Calculated properties

O₂Ta (I4₁/amd) was studied in HSE06 (remark: doubtful: it includes the strain energy of another functional's geometry), where its ΔE relative to the rutile structure equals 31.04 meV atom⁻¹.

Within RPA@r2SCAN, PdF2 (Fm-3m) is found to have a ΔE relative to the rutile structure of 197.0 meV atom⁻¹.

O₂W (Fm3̄m) was studied in RPA@r2SCAN (remark: doubtful: it includes the strain energy of another functional's geometry), where its ΔE relative to the rutile structure equals 349.7 meV atom⁻¹.

Within MACE-MPA-0 (machine-learned potential), O₂Pb (Fm3̄m) is found to have a ΔE relative to the rutile structure of 73.63 meV atom⁻¹.